DFT results

With r2SCAN with HSE06 band edges + a polaron self-interaction correction, we obtain for scandium at the zirconium position in ordered Hf0.5Zr0.5O2 in No. 4 (alloy with ordered site occupancies) (remark: a charge may not be stable; this method missed its lab check on levels) a ZPL energy for electron capture by the 0 charge state of 4.83 eV, a d_FC (electron capture, initial charge state 0) of 1.08 eV, an avg. phonon energy (e⁻ capture at q = 0) of 53 meV, a Huang–Rhys factor (lower bound) for electron capture in the 0 charge state of 20.3, a configuration-coordinate crossing-point barrier for electron capture by the 0 charge state of 3.23 eV and a full width at half maximum of the emission band at 300 K for electron capture at charge 0 of 0.64 eV.